Simulation summary

## monoclinic WZrPdSe₆ (Cm), 2D slab, 1 layer thick
rVV10 results
electronic density of states near the Fermi level (within about 0.2 eV): 0.294 states/eV per atom

## orthorhombic Ni₂PtCo₃Fe₄ (Amm2)
GGA-PBEsol results
electronic density of states near the Fermi level (within about 0.2 eV): 1.034 states/eV per atom
spin polarisation in the vicinity of the Fermi level: -35.36 %
G_Hill: 92.68 GPa
Hill-averaged Young's modulus: 241.6 GPa
maximum local spin moment: 2.712 μB
Poisson's ratio (Voigt–Reuss–Hill average): 0.303

## IrHf₂Si₂, slab model of the (100) surface, thickness ≈ 8 Å, indices referred to the ordered cell
vdW-DF2 results
electronic density of states near the Fermi level (within about 0.2 eV): 0.713 states/eV per atom

## cubic zirconium(III) nitride (110), 9.7 Å thick
r2SCAN meta-GGA results
electronic density of states near the Fermi level (within about 0.2 eV): 0.378 states/eV per atom

## cubic CuNiHfMg (110) (F-43m), 8.8 Å thick
r2SCAN meta-GGA results
electronic density of states near the Fermi level (within about 0.2 eV): 0.736 states/eV per atom

## tetragonal Pt₂HfMgSr (100) (I-4m2), 8.7 Å thick
TM results
electronic density of states near the Fermi level (within about 0.2 eV): 0.749 states/eV per atom

## tetragonal PtRh₄Mg₅ (P4/mmm)
r2SCAN+SOC results
electronic density of states near the Fermi level (within about 0.2 eV): 0.455 states/eV per atom

## orthorhombic AgCeSi₂ (001) (Cmcm), 4.1 Å thick
r2SCAN meta-GGA results
electronic density of states near the Fermi level (within about 0.2 eV): 0.721 states/eV per atom
spin polarisation in the vicinity of the Fermi level: 43.03 %
maximum local spin moment: 0.895 μB